amorphous InGaZnO$_{4}$ with a low mass density of 5.24 g cm⁻³, Zn atom (bonded to 4 O; 3.62 Å from the defect) at an O vacancy holding one H (charge +1; as H on metal; the missing O was bonded to 2 In and 1 Zn; nearest metals In at 2.0 Å, In at 2.1 Å, Zn at 2.2 Å, Zn at 3.1 Å and Ga at 3.2 Å) | DFT (r2SCAN) (remark: not checked against measurements; a learned potential made the glass; without the cell's charged background, about 0.2 eV higher per unit of positive charge; with the core hole its sign may differ) | initial-state chemical shift of the Zn 1s binding energy from its mean in the defect-free film -0.24 eV | initial-state Zn 1s core-level binding energy shift relative to the same atom in the defect-free structure 0.15 eV